one Sn atom on suspended single-layer 1H-WS₂ with two adjacent S2 double vacancies, each an empty column, where it lands by r2SCAN+rVV10 (remark: this method missed its lab check) → normal distance to the central plane of the 2D layer 2.39 Å